Computed values

crystal & space group & method & remark & result \\
\hline
Cs3Ag & Cmcm & r²SCAN & the magnetic order is undecided & largest site-resolved magnetic moment 0.04 μ_B; spontaneous magnetization 0.01 T \\
NiPtO3 & R3c & r2SCAN+U & - & largest site-resolved magnetic moment 1.66 μ_B; spontaneous magnetization 0.00 T; E(lowest non-FM order) − E(FM) -19 meV per magnetic atom \\
Ce2AuP2O & P-1 & r²SCAN & the magnetic order is undecided & largest site-resolved magnetic moment 0.92 μ_B; spontaneous magnetization 0.19 T \\
Cu2TiTa3O11 & Cc & r2SCAN+U & the magnetic order is undecided & largest site-resolved magnetic moment 0.62 μ_B; spontaneous magnetization 0.06 T; E(lowest non-FM order) − E(FM) -1 meV per magnetic atom \\